HSE06 on r2SCAN geometries run on amorphous phase of InGaZnO4 (3 K/ps quench), O atom (bonded to 2 In and 2 Ga; to 2 In and 1 Ga without the defect; 2.84 Å from the defect) at interstitial H (charge -1; as a hydroxyl; nearest metals Ga at 2.4 Å, In at 2.5 Å, Zn at 2.6 Å, In at 2.6 Å and Ga at 3.5 Å) (remark: such values missed their lab check; a learned potential made the glass; metals trap two of the electrons, and in HSE06 such forms are almost never as stable as charge +1; includes a lasting rearrangement of the glass) finished: C_Q(¹⁷O) = 1.73 MHz